First-principles data

crystal  space group  case  theory  remark  calculated smallest direct gap [eV]
Pb4SSe4Sn  I4/m, No. 87  -  EV93  -  0.554
TlOCl  Pmmn  sheet, 3 layers  vdW-DF3-opt2  -  1.230
Ca2O6SbSc(010) surface  P2_1/c, No. 14  t_film = 8.5 Å  r2SCAN+D3(BJ)-ATM  -  2.810
Zn3S2Te  Imm2  (100) surface, 9.9 Å film  DFT-HSE06  -  3.120
Al5P2Sb3  Imm2, No. 44  -  sX-LDA  -  0.768
Pb4Se3Te  Imm2  (100) surface, 9.3 Å film  HISS+SOC  -  0.414
Cd5HgO6  C2/m, No. 12  -  DFT-HSE06  doubtful  0.328
CdZnO2  Cmc21  (010) surface, 6.3 Å film  DFT-HSE06  -  1.639